Simulation summary

formula, space group, method, "resistivity times mean free path, ρλ (mean over directions) [10⁻¹⁶ Ω m²]", "resistivity times mean free path, ρλ (in the basal plane) [10⁻¹⁶ Ω m²]", "resistivity times mean free path, ρλ (along c) [10⁻¹⁶ Ω m²]", Poisson's ratio (Hill average), longitudinal speed of sound in a polycrystal [km/s], transverse speed of sound in a polycrystal [km/s]
MgAu2Zn, P4/mmm, DFT-PBEsol, 8.941, 9.099, 8.640, 0.382, 3.517, 1.537